First-principles data

Ti6Co5Zn (Immm) by DFT-r2SCAN => number of 3d electrons per titanium atom in filled states 3.0, occupied Ti 3d band centre relative to EF -2.19 eV, number of 3d electrons per cobalt atom in filled states 7.8, occupied Co 3d band centre relative to EF -2.69 eV, number of 3d electrons per zinc atom in filled states 9.9, occupied Zn 3d band centre relative to EF -7.53 eV
BaY₂PtO₅ (#127) by DFT-r2SCAN => number of 2p electrons per oxygen atom in filled states 5.0, occupied O 2p band center relative to the valence band maximum -2.99 eV
Al2SbAs (P-4m2) by r2SCAN+rVV10 => number of 3p electrons per aluminum atom in filled states 1.8, number of 5s electrons per antimony atom in filled states 1.4, occupied Sb 5s band center relative to the valence band maximum -9.34 eV, number of 5p electrons per antimony atom in filled states 3.7, occupied Sb 5p band center relative to the valence band maximum -2.43 eV, number of 4s electrons per arsenic atom in filled states 1.4
Ag₂HgSeCl₂ (#36) by r2SCAN+rVV10 => number of 3p electrons per chlorine atom in filled states 5.6, occupied Cl 3p band center relative to the valence band maximum -2.99 eV
Ba6PtAs2 (C2/m) by r2SCAN+rVV10 => number of 5p electrons per barium atom in filled states 6.0, occupied Ba 5p band centre relative to EF -14.28 eV, number of 5d electrons per platinum atom in filled states 9.5, occupied Pt 5d band centre relative to EF -3.07 eV, number of 4s electrons per arsenic atom in filled states 1.8, occupied As 4s band centre relative to EF -9.71 eV
Sr₂RhAl₃ (#194) by DFT-r2SCAN => number of 4d electrons per rhodium atom in filled states 8.6, occupied Rh 4d band centre relative to EF -2.18 eV, number of 3p electrons per aluminum atom in filled states 2.5, occupied Al 3p band centre relative to EF -2.29 eV
MnV₃(PO₄)₆ (#1) by r2SCAN+U => number of 3d electrons per manganese atom in filled states 4.7, occupied Mn 3d band center relative to the valence band maximum -5.17 eV, number of 3d electrons per vanadium atom in filled states 2.8, occupied V 3d band center relative to the valence band maximum -4.84 eV, number of 3p electrons per phosphorus atom in filled states 1.0, occupied P 3p band center relative to the valence band maximum -6.16 eV
LiLuOSe (#129) by DFT-r2SCAN => number of 5d electrons per lutetium atom in filled states 1.4, occupied Lu 5d band center relative to the valence band maximum -3.41 eV, number of 4f electrons per lutetium atom in filled states 14, occupied Lu 4f band center relative to the valence band maximum -3.27 eV, number of 2p electrons per oxygen atom in filled states 4.9, occupied O 2p band center relative to the valence band maximum -3.23 eV
CaGa₆Se₁₀ (#5) by r2SCAN+rVV10 => number of 4s electrons per gallium atom in filled states 1.0, occupied Ga 4s band center relative to the valence band maximum -7.05 eV, number of 4p electrons per gallium atom in filled states 1.7, number of 4p electrons per selenium atom in filled states 4.5, occupied Se 4p band center relative to the valence band maximum -2.40 eV
TlZnVF₆ (#74) by r2SCAN+U => number of 6s electrons per thallium atom in filled states 1.9, occupied Tl 6s band center relative to the valence band maximum -4.28 eV, number of 6p electrons per thallium atom in filled states 0.3, occupied Tl 6p band center relative to the valence band maximum -4.85 eV, number of 3d electrons per zinc atom in filled states 10, occupied Zn 3d band center relative to the valence band maximum -4.80 eV
C₁₄H₁₄N₄O₇ (#4) by r2SCAN+rVV10 => number of 2p electrons per carbon atom in filled states 2.6, occupied C 2p band center relative to the valence band maximum -5.62 eV, number of 1s electrons per hydrogen atom in filled states 0.6, occupied H 1s band center relative to the valence band maximum -5.90 eV, number of 2p electrons per oxygen atom in filled states 4.4, occupied O 2p band center relative to the valence band maximum -4.09 eV
K₂Pb₂S₃ (#199) by r2SCAN+rVV10 => number of 3p electrons per potassium atom in filled states 6.0, occupied K 3p band center relative to the valence band maximum -12.63 eV, number of 6s electrons per lead atom in filled states 1.8, occupied Pb 6s band center relative to the valence band maximum -6.90 eV, number of 6p electrons per lead atom in filled states 1.7, number of 3p electrons per sulfur atom in filled states 4.9
CaPd2Sn3 (C2/m) by DFT-r2SCAN => number of 4d electrons per palladium atom in filled states 9.4, occupied Pd 4d band centre relative to EF -3.48 eV, number of 5s electrons per tin atom in filled states 1.5, occupied Sn 5s band centre relative to EF -7.51 eV, number of 5p electrons per tin atom in filled states 2.8, occupied Sn 5p band centre relative to EF -3.30 eV
C22H20CuN4O6 (P-1) by r2SCAN+rVV10 => number of 2p electrons per nitrogen atom in filled states 3.3, occupied N 2p band center relative to the valence band maximum -4.50 eV, number of 1s electrons per hydrogen atom in filled states 0.6, occupied H 1s band center relative to the valence band maximum -5.66 eV, number of 3d electrons per copper atom in filled states 9.3, occupied Cu 3d band center relative to the valence band maximum -2.41 eV
Ca₃Ga₂Si₂ (#12) by DFT-r2SCAN => number of 4s electrons per gallium atom in filled states 1.1, occupied Ga 4s band centre relative to EF -7.06 eV, number of 4p electrons per gallium atom in filled states 2.8, occupied Ga 4p band centre relative to EF -2.74 eV, number of 3p electrons per silicon atom in filled states 3.6, occupied Si 3p band centre relative to EF -2.31 eV
NaAcCr₂O₈ (#119) by DFT-r2SCAN => number of 3d electrons per chromium atom in filled states 3.9, occupied Cr 3d band center relative to the valence band maximum -3.44 eV, number of 6d electrons per actinium atom in filled states 1.0, occupied Ac 6d band center relative to the valence band maximum -2.57 eV, number of 5f electrons per actinium atom in filled states 0.4, occupied Ac 5f band center relative to the valence band maximum -1.83 eV
Ba₂SnBr (#12) by r2SCAN+rVV10 => number of 4p electrons per bromine atom in filled states 5.8, occupied Br 4p band centre relative to EF -5.62 eV
Na₂Np₂O₇ (#14) by r2SCAN+U => number of 6d electrons per neptunium atom in filled states 1.7, occupied Np 6d band center relative to the valence band maximum -3.48 eV, number of 5f electrons per neptunium atom in filled states 3.6, occupied Np 5f band center relative to the valence band maximum -1.53 eV, number of 2p electrons per oxygen atom in filled states 4.5, occupied O 2p band center relative to the valence band maximum -2.46 eV
Ba₆Ir₂Au (#162) by DFT-r2SCAN => number of 5p electrons per barium atom in filled states 6.0, occupied Ba 5p band centre relative to EF -13.88 eV, number of 5d electrons per iridium atom in filled states 8.9, occupied Ir 5d band centre relative to EF -1.66 eV, number of 5d electrons per gold atom in filled states 9.9, occupied Au 5d band centre relative to EF -4.40 eV
Mo3Al4Ge2 (C2) by DFT-r2SCAN => number of 4p electrons per germanium atom in filled states 2.7, occupied Ge 4p band centre relative to EF -3.76 eV
TiCrAs (P-62m) by DFT-r2SCAN => number of 3d electrons per titanium atom in filled states 3.0, occupied Ti 3d band centre relative to EF -2.13 eV, number of 3d electrons per chromium atom in filled states 5.2, occupied Cr 3d band centre relative to EF -2.32 eV, number of 4s electrons per arsenic atom in filled states 1.5, occupied As 4s band centre relative to EF -12.63 eV
Sc₃Ir₃Ge₂Si (#189) by DFT-r2SCAN => number of 3d electrons per scandium atom in filled states 1.9, occupied Sc 3d band centre relative to EF -2.55 eV, number of 5d electrons per iridium atom in filled states 8.1, occupied Ir 5d band centre relative to EF -3.31 eV, number of 4s electrons per germanium atom in filled states 1.4, occupied Ge 4s band centre relative to EF -9.48 eV
RbY(SeO₄)₂ (#147) by DFT-r2SCAN => number of 4p electrons per rubidium atom in filled states 6.0, occupied Rb 4p band center relative to the valence band maximum -7.76 eV, number of 4d electrons per yttrium atom in filled states 1.1, occupied Y 4d band center relative to the valence band maximum -3.07 eV, number of 4p electrons per selenium atom in filled states 1.4, occupied Se 4p band center relative to the valence band maximum -5.03 eV
Rb₂GaAs₂ (#14) by r2SCAN+rVV10 => number of 4p electrons per rubidium atom in filled states 6.0, occupied Rb 4p band center relative to the valence band maximum -11.90 eV, number of 4s electrons per gallium atom in filled states 1.1, occupied Ga 4s band center relative to the valence band maximum -6.72 eV, number of 4p electrons per gallium atom in filled states 2.0, number of 4s electrons per arsenic atom in filled states 1.6
Gd₃LuV₄O₁₆ (#21) by DFT-r2SCAN => number of 4f electrons per lutetium atom in filled states 14, occupied Lu 4f band center relative to the valence band maximum -1.60 eV, number of 3d electrons per vanadium atom in filled states 2.9, occupied V 3d band center relative to the valence band maximum -2.99 eV, number of 2p electrons per oxygen atom in filled states 4.8, occupied O 2p band center relative to the valence band maximum -1.93 eV
YRh₂In₅ (#71) by DFT-r2SCAN => number of 4d electrons per yttrium atom in filled states 1.8, occupied Y 4d band centre relative to EF -2.05 eV, number of 4d electrons per rhodium atom in filled states 8.5, occupied Rh 4d band centre relative to EF -2.27 eV, number of 5s electrons per indium atom in filled states 1.0, occupied In 5s band centre relative to EF -6.00 eV
Ba₇Br₂Cl₁₂ (#174) by r2SCAN+rVV10 => number of 5p electrons per barium atom in filled states 6.0, occupied Ba 5p band center relative to the valence band maximum -10.56 eV, number of 4p electrons per bromine atom in filled states 5.8, occupied Br 4p band center relative to the valence band maximum -0.41 eV, number of 3p electrons per chlorine atom in filled states 5.8, occupied Cl 3p band center relative to the valence band maximum -1.22 eV
Ba₆BiSb₂I₃ (#12) by r2SCAN+rVV10 => number of 5s electrons per antimony atom in filled states 1.8, occupied Sb 5s band center relative to the valence band maximum -7.39 eV, number of 5p electrons per antimony atom in filled states 5.0, occupied Sb 5p band center relative to the valence band maximum -0.57 eV, number of 5p electrons per iodine atom in filled states 5.7, occupied I 5p band center relative to the valence band maximum -3.86 eV
YGa₆Al (#123) by DFT-r2SCAN => number of 4d electrons per yttrium atom in filled states 2.4, occupied Y 4d band centre relative to EF -2.44 eV, number of 4s electrons per gallium atom in filled states 1.2, occupied Ga 4s band centre relative to EF -5.60 eV, number of 4p electrons per gallium atom in filled states 1.9, occupied Ga 4p band centre relative to EF -3.70 eV
Ba₂Ag₂Te₃ (#12) by r2SCAN+rVV10 => number of 5p electrons per tellurium atom in filled states 5.2, occupied Te 5p band center relative to the valence band maximum -2.04 eV
La₃Ni₂Pd₂Ge₄ (#71) by DFT-r2SCAN => number of 5d electrons per lanthanum atom in filled states 2.0, occupied La 5d band centre relative to EF -2.51 eV, number of 4f electrons per lanthanum atom in filled states 0.2, occupied La 4f band centre relative to EF -1.79 eV, number of 3d electrons per nickel atom in filled states 8.9, occupied Ni 3d band centre relative to EF -1.93 eV
GdYO₂S (#156) by DFT-r2SCAN => number of 2p electrons per oxygen atom in filled states 4.9, occupied O 2p band center relative to the valence band maximum -2.56 eV, number of 3p electrons per sulfur atom in filled states 4.8, occupied S 3p band center relative to the valence band maximum -1.46 eV